Simulation summary

* HfTaS2Te2, free-standing 2D crystal: PBEsol (remark: doubtful) average DOS within approximately ±0.4 eV of the Fermi level 0.451 states/eV per atom
* ordered Ge0.5Si0.5CrTe3 [R3]: MACE-MPA-0+D3(BJ) (machine-learned potential) formation energy from the elements -0.18 eV per atom
* alpha-LiGaO2(11-20), film thickness 8.7 Å: r2SCAN+D4 electron affinity 3.06 eV
* ordered Si2.5Ge1.5C [Cm], neutral silicon vacancy (site 4 of 5), calculated in a cell of 30 atoms: r2SCAN (remark: doubtful: a label or description may not fit the structure that was computed) average outward relaxation of the first-neighbor shell around the defect 0.119 angstrom
* β-Sn3N4(0001), film thickness 5.2 Å: PBEsol+D3 (remark: doubtful: it includes the strain energy of another functional's geometry) surface energy per unit area 1.73 J/m^2
* rock-salt GaTe, neutral tellurium on the gallium site, calculated in a cell of 32 atoms: PBE+D3 average DOS within approximately ±0.4 eV of the Fermi level 0.370 states/eV per atom
* NiO [R-3m], neutral nickel vacancy, calculated in a cell of 28 atoms: PBE+U total spin moment ms of the cell 0.000 μB, maximum spin magnetic moment on a single atom 1.679 μB
* NbWTe4 [Cm]: PBE theoretical bandgap energy 0.00 eV
* Ta3AlC2 MAX phase, zinc substitutional on aluminum, Zn doping level: 25%: PBE average DOS within approximately ±0.4 eV of the Fermi level 0.283 states/eV per atom
* ordered V3Ge0.5Si0.5 [Pm-3]: PW91 (remark: doubtful) average DOS within approximately ±0.4 eV of the Fermi level 1.152 states/eV per atom
* ordered HgS0.5Se0.5(010) [Cm], film thickness 8.5 Å: PBE ionization potential (IP) 5.49 eV
* Ti2Al5 [R-3m]: MACE-MPA-0 (machine-learned potential) Voigt–Reuss–Hill shear modulus 29.54 GPa, Young's modulus (Voigt–Reuss–Hill average) 80.18 GPa, elastic constant C11 128.7 GPa, elastic constant C12 76.36 GPa, elastic constant C13 68.74 GPa, elastic constant C33 158.2 GPa
* Al2O3(11-20) [R-3], film thickness 7.2 Å: PBE ionization potential (IP) 7.20 eV
* GaAlN2 [R3m]: PBEsol+D3(BJ) theoretical maximum gap around the Fermi energy 2.564 eV, theoretical occupied-unoccupied gap 2.564 eV
* ordered Cd0.5Zn0.5Se(11-20) [P3m1], film thickness 4.1 Å: HSE06@PBE electron affinity 3.31 eV
* rock-salt SnAs [Fm-3m], antimony substitutional on arsenic, Sb doping level: 3.7%: PBE (remark: doubtful) average DOS within approximately ±0.4 eV of the Fermi level 0.470 states/eV per atom
* Fe2CoPd [P4/mmm], copper substitutional on cobalt, Cu doping level: 25%: PBE a 2.714 angstrom, cell parameter along the c axis 6.928 angstrom, mean dopant–neighbour distance over the 12 closest atoms 2.586 angstrom, volume change per atom 0.238 %
* In3P2As [I4/mmm], lead substitutional on indium (next to 4 As and 2 P), Pb doping level: 16.7%: AM05 average DOS within approximately ±0.4 eV of the Fermi level 0.494 states/eV per atom
* Mg3Pb3S5Se [P3m1], gallium substitutional on lead (site 3 of 3), substituted fraction x = 1/12: vdW-DF2 (remark: doubtful: the moment doesn't fit the electron count, so bands are partly filled on this k-mesh) total spin moment ms of the cell 0.555 μB, maximum spin magnetic moment on a single atom 0.111 μB
* vacancy-ordered double perovskite Rb2SnCl6: PBEsol Voigt–Reuss–Hill shear modulus 6.87 GPa, Young's modulus (Voigt–Reuss–Hill average) 17.47 GPa, elastic constant C11 19.44 GPa, elastic constant C12 9.32 GPa, elastic constant C44 8.44 GPa, ν_VRH 0.271
* fluorite-type LuH2 [Fm-3m], neutral H vacancy, 24-atom cell, H-rich: PET-MAD-S 1.6 (machine-learned potential) defect formation enthalpy ΔHf 1.06 eV
* BP [P63/mmc], sheet, 2 layers: rev-vdW-DF2 (remark: without LO-TO splitting) maximum zone-center phonon frequency (no LO-TO splitting) 960 cm⁻¹
* GaAlSb2 [R3m], (11-20) surface, 6.5 Å film: PET-OMAD-S+D3(BJ) (machine-learned potential) surface energy per unit area 0.82 J/m^2
* InGa5As2Sb4 [P3m1], neutral As vacancy (next to 1 Ga and 3 In), 36-atom cell, from the pure elements: LDA (remark: doubtful) defect formation enthalpy ΔHf 2.13 eV
* Ga3PAs2 [P3m1], neutral phosphorus on the gallium site (site 3 of 6), calculated in a cell of 36 atoms: PBE theoretical occupied-unoccupied gap 0.000 eV
* IrO2 [P42/mnm], (100) surface, 4.5 Å film: PBE surface energy per unit area 1.76 J/m^2
* thortveitite-type Cd2V2O7(110), film thickness 16.3 Å: PBEsol electron affinity 4.67 eV
* antifluorite Li2Te(111), film thickness 7.4 Å: PBEsol electron affinity 1.68 eV
* TiNbO4 [I-4m2], (100) surface, 5.9 Å film: PBEsol net magnetic moment μ 0.06 μB per atom
* chalcopyrite CaGeN2: r2SCAN+D3(BJ) (remark: doubtful: it includes the strain energy of another functional's geometry) formation energy from the elements -0.88 eV per atom
* SrAl2Si2 [P-3m1]: PBEsol average DOS within approximately ±0.2 eV of the Fermi level 0.146 states/eV per atom
* Zn3SSe2 [P3m1], (11-20) surface, 6.0 Å film: PET-MAD-S 1.6+D3(BJ) (machine-learned potential) surface energy per unit area 0.64 J/m^2